First-principles data

According to r²SCAN, CaMgIn (001) (Pnma, no. 62) (4.4 Å thick layer) has a surface energy of 0.76 J/m². At the HSE06 level, In2BP2As (Cm, no. 8) shows a volume of 20.8 Å³ per atom. According to PBEsol, the (100) surface of Ag5Al3 (C2/m) (9.2 Å film) has a work function of 4.39 eV. At the r²SCAN level, a neutral antimony vacancy defect in La4SbSe2S (Imma, no. 74) (32-atom supercell, referenced to the pure elements) shows a defect formation energy of 3.55 eV. At the PBEsol level, Ti2VSi2Ge (010) (Cmmm, no. 65) (4.3 Å thick layer) shows a density of states within about 0.2 eV of the Fermi level of 0.714 states/eV per atom. According to rMS-RPBEl, In2Au4BiSb (Amm2, no. 38) (remark: doubtful: it includes the strain energy of another functional's geometry) has an energy of formation of -0.15 eV per atom. At the r²SCAN+D4 level, a sheet of Sb4Se5S shows a hole mass (harmonic mean over directions) of 0.561 m_e. At the r²SCAN level, MoPd2 (0001) (R-3m, no. 166) (13.5 Å thick layer) shows a work function of 4.18 eV.